Simulation summary

Within r²SCAN+rVV10 shifted to the HSE06 gap, rhombohedral rubidium thulium sulfide RbTmS2 (R-3m) is found to have a n∞ of 2.14, an electronic contribution to the dielectric constant of 4.58, a refractive index at a wavelength of 589 nm of 2.23, a long-wavelength birefringence of 0.075, a birefringence at a wavelength of 589 nm of 0.094 and an Abbe number of 17.
Within r²SCAN+rVV10 shifted to the HSE06 gap, monoclinic C7H7NO4S (P21/c) is found to have a n∞ of 1.79, an electronic contribution to the dielectric constant of 3.21, a refractive index at a wavelength of 589 nm of 1.85, a long-wavelength birefringence of 0.256, a birefringence at a wavelength of 589 nm of 0.278 and an Abbe number of 19.
triclinic PdB2S4O16 (P-1) was studied in r²SCAN+rVV10 shifted to the HSE06 gap, where its n∞ equals 1.64, its electronic contribution to the dielectric constant equals 2.69, its refractive index at a wavelength of 589 nm equals 1.65, its long-wavelength birefringence equals 0.067, its birefringence at a wavelength of 589 nm equals 0.077 and its Abbe number equals 57.
Cu3FeCmTi3O12 (R-3) was studied in r²SCAN+U shifted to the HSE06 gap, where its n∞ equals 2.41, its electronic contribution to the dielectric constant equals 5.80, its refractive index at a wavelength of 589 nm equals 2.54, its long-wavelength birefringence equals 0.020, its birefringence at a wavelength of 589 nm equals 0.020 and its Abbe number equals 12.
KZnPuCl6 (P-31c) was studied in r²SCAN+rVV10 shifted to the HSE06 gap, where its n∞ equals 1.66, its electronic contribution to the dielectric constant equals 2.76, its refractive index at a wavelength of 589 nm equals 1.68, its long-wavelength birefringence equals 0.040, its birefringence at a wavelength of 589 nm equals 0.044 and its Abbe number equals 51.
MnZrF6 (C2/m) was studied in r²SCAN+U+rVV10 shifted to the HSE06 gap, where its n∞ equals 1.52, its electronic contribution to the dielectric constant equals 2.32, its refractive index at a wavelength of 589 nm equals 1.54, its long-wavelength birefringence equals 0.078, its birefringence at a wavelength of 589 nm equals 0.082 and its Abbe number equals 67.
Within r²SCAN+rVV10 shifted to the HSE06 gap, triclinic NbAsO4 (P-1) is found to have a n∞ of 2.17, an electronic contribution to the dielectric constant of 4.69, a refractive index at a wavelength of 589 nm of 2.24, a long-wavelength birefringence of 0.271, a birefringence at a wavelength of 589 nm of 0.304 and an Abbe number of 21.
Within r²SCAN+rVV10 shifted to the HSE06 gap, monoclinic silver plutonium bromide Ag3PuBr7 (Cm) is found to have a n∞ of 2.23, an electronic contribution to the dielectric constant of 4.95, a refractive index at a wavelength of 589 nm of 2.13, a long-wavelength birefringence of 0.248, a birefringence at a wavelength of 589 nm of 0.296 and a direct absorption onset at α = 1 μm⁻¹ of 1.13 eV.